Calculated properties

r2SCAN with half a core hole run on amorphous InGaZnO4 quenched at 3 K/ps, O atom (of a hydroxyl; neighbours Ga at 1.95 Å (which has 5 O), In at 2.12 Å (6 O); H at 0.982 Å; 0.98 Å from the defect) at interstitial H (charge +1; as a hydroxyl; nearest metals Ga at 2.3 Å, Ga at 2.6 Å, In at 2.8 Å, Zn at 2.9 Å and In at 3.0 Å) (remark: such values missed their lab check; a learned potential made the glass; includes a lasting rearrangement of the glass) finished: shift of the onset of the O K-edge absorption (relative to the same atom without the defect) = 1.76 eV, shift of the centroid of the O K-edge absorption (relative to the same atom without the defect) = 1.80 eV
r2SCAN with half a core hole run on amorphous In-Zn-O with In:Zn = 1:5, O atom (neighbours Zn at 1.88 Å (which has 4 O), Zn at 1.93 Å (4 O), In at 2.07 Å (5 O); 3.32 Å from the defect) at an O vacancy (charge 0; the missing O was bonded to 3 In; nearest metals In at 1.8 Å, In at 1.9 Å, In at 2.3 Å, Zn at 3.1 Å and Zn at 3.2 Å) (remark: such values missed their lab check; a learned potential made the glass) finished: shift of the onset of the O K-edge absorption (relative to the same atom without the defect) = -0.66 eV, shift of the centroid of the O K-edge absorption (relative to the same atom without the defect) = 0.06 eV
r2SCAN with a full core hole run on a-InGaZnO (In:Ga:Zn = 3:2:1), O atom (neighbours Zn at 1.86 Å (which has 4 O), In at 2.07 Å (5 O), In at 2.09 Å (5 O); 1.98 Å from the defect) at an O vacancy (charge +2; the missing O was bonded to 2 In, 1 Ga and 1 Zn; nearest metals In at 2.5 Å, Zn at 2.5 Å, In at 2.6 Å, Ga at 3.1 Å and Ga at 3.1 Å) (remark: such values missed their lab check; a learned potential made the glass) finished: shift of the onset of the O K-edge absorption (relative to the same atom without the defect) = -0.26 eV, shift of the centroid of the O K-edge absorption (relative to the same atom without the defect) = 0.05 eV
r2SCAN with half a core hole run on amorphous In-Ga-O with In:Ga = 2:1, O atom (neighbours Ga at 1.85 Å (which has 4 O), In at 2.19 Å (5 O), In at 2.20 Å (6 O), In at 2.39 Å (6 O); 2.52 Å from the defect) at an O vacancy (charge +2; the missing O was bonded to 3 In; nearest metals In at 1.8 Å, In at 2.1 Å, In at 2.5 Å, In at 3.3 Å and Ga at 3.3 Å) (remark: such values missed their lab check; a learned potential made the glass; includes a lasting rearrangement of the glass) finished: shift of the onset of the O K-edge absorption (relative to the same atom without the defect) = -0.05 eV, shift of the centroid of the O K-edge absorption (relative to the same atom without the defect) = -0.22 eV
r2SCAN with a full core hole run on a-InGaZnO (In:Ga:Zn = 2:1:1), O atom (neighbours Zn at 1.91 Å (which has 4 O), In at 2.09 Å (5 O), In at 2.16 Å (6 O), Ga at 2.31 Å (4 O); 2.34 Å from the defect) at an O vacancy (charge 0; the missing O was bonded to 1 In, 1 Ga and 2 Zn; nearest metals In at 1.5 Å, Ga at 1.8 Å, Zn at 1.8 Å, Zn at 2.8 Å and Ga at 3.7 Å) (remark: such values missed their lab check; a learned potential made the glass) finished: shift of the onset of the O K-edge absorption (relative to the same atom without the defect) = -0.50 eV, shift of the centroid of the O K-edge absorption (relative to the same atom without the defect) = -0.38 eV
r2SCAN with a full core hole run on a-InGaZnO (In:Ga:Zn = 2:3:1), O atom (neighbours Ga at 1.85 Å (which has 4 O), In at 2.09 Å (5 O), In at 2.14 Å (4 O); 2.57 Å from the defect) at an O vacancy (charge +2; the missing O was bonded to 3 In; nearest metals In at 2.2 Å, In at 2.4 Å, In at 2.7 Å, Ga at 2.8 Å and Zn at 3.3 Å) (remark: such values missed their lab check; a learned potential made the glass) finished: shift of the onset of the O K-edge absorption (relative to the same atom without the defect) = -0.08 eV, shift of the centroid of the O K-edge absorption (relative to the same atom without the defect) = -0.27 eV
LAK with a full core hole on r2SCAN geometries run on amorphous In-Zn-O with In:Zn = 2:1, O atom (neighbours In at 2.13 Å (which has 6 O), In at 2.13 Å (4 O), In at 2.17 Å (5 O), In at 2.39 Å (6 O); 2.36 Å from the defect) at an O vacancy (charge 0; the missing O was bonded to 3 In; nearest metals In at 1.6 Å, In at 2.0 Å, In at 2.1 Å, Zn at 3.6 Å and Zn at 3.6 Å) (remark: such values missed their lab check; a learned potential made the glass) finished: shift of the onset of the O K-edge absorption (relative to the same atom without the defect) = -0.94 eV, shift of the centroid of the O K-edge absorption (relative to the same atom without the defect) = -0.30 eV